Simulation summary

- niobium arsenide in I4$_1$md, unsupported (100) film with a thickness of 0.69 nm, made, 4 atomic layers, with 2.4 N atoms/nm² adsorbed in an ordered layer on the top face: RPBE on rescaled r2SCAN geometries (remark: this method missed its lab check on elements' work functions) WF (avg. of top and bottom faces) 4.59 eV
- interstitial O near the interface of SiO$_2$ on the polar faces of 4H-SiC, 0.6 Å into the amorphous SiO2 from interface 2, the C face, (000-1), of 4H-SiC against SiO2, bonded to 1 C + 2 Si at charge +2, bonded to 2 Si at charge -2: HSE06 (remark: one site in one model; this method missed its lab check) C$\bar{1}$3 Fermi contact hyperfine constant A$_{iso}$ of the most spin-polarized atom, charge state -1 102.5 MHz
- the gas-phase abstraction MoH2(EtCp)2 + NH2 → MoH(EtCp)2 + NH3: PW6B95-D3(BJ)//ωB97X-D3(BJ) (remark: the same calculation in ωB97M-V missed its lab check on activation energies) ΔH‡(298 K) relative to separated reactants on the doublet surface -15.6 kJ mol⁻¹
- monoclinic zirconia in P2$_1$/c, Si-on-Zr substitution next to a N-on-O substitution ($\mathrm{Si_{Zr}}$–$\mathrm{N_{O}}$), charge 0, spin 1/2, on the O site with 4 Zr at a mean 2.21 Å, about C1 symmetry, nucleus: N with 1 Si at 1.77 Å and 3 Zr at 2.42 to 2.86 Å, part of the defect and with the most spin: HSE06 (remark: this charge is never the stable one) isotropic ¹⁴N hfcc 25.4 MHz, axial part b of the ¹⁴N hyperfine interaction (A∥ = a$_{iso}$ + 2b) 36.0 MHz, ¹⁴N nuclear quadrupole coupling constant 4.89 MHz, η 0.78, Voronoi atomic spin population ρ 0.790 electrons, s-projected spin magnetization within the atom's PAW sphere 0.019 electrons
- gas-phase dissociative electron attachment e⁻ + Hf(vinyl)(NMe2)3 → Hf(NMe2)3⁻ + C2H3: ωB97M-V//ωB97X-D3(BJ) (remark: not checked against measurements) thermodynamic threshold energy at 0 K 3.85 eV
- LaAlO$_3$ (amorphous), reaction La-O + HCl → La-Cl + H-O of one molecule with one La-O bond, at one 2.67 Å bond picked as typical, with the attacked La bonded to 7 O, and the leaving O to 1 Al and 3 La at angles of 100°, 102° and 103° to the bond: rev-vdW-DF2 on r2SCAN+rVV10 geometries (remark: the same calculation in r2SCAN+rVV10 missed its lab check on reaction energies; a learned potential made the glass; other bonds change too; the search is unsure in glasses with a metal; the molecule falls apart with no barrier; includes a lasting rearrangement of the glass) Δ$_r$E relative to the infinitely separated molecule and glass, negative if exoergic 0.61 eV
- the reaction Si3H8* → SiH3SiH2SiH2* + H* on Ni/Si-terminated NiSi(111) precovered with 1.9 acac per nm², 1.54 nm² cell, acac: acetylacetonate: rev-vdW-DF2 (remark: this method missed its lab check on clean surfaces' barriers) E$_a$,rev (from separately adsorbed products) 1.46 eV, energy of the activated complex relative to the reactant in the gas phase -0.20 eV
- gas-phase formation of Ru(NH$_2$)$_3$F$_2$ and HF from Ru(NH$_2$)$_2$F$_3$ and NH$_3$ by protonolysis: r2SCAN-D4//ωB97X-D3(BJ) (remark: the same calculation in ωB97M-V missed its lab check on transition metals' reaction enthalpies) enthalpy of reaction at 298 K 7.1 kJ mol⁻¹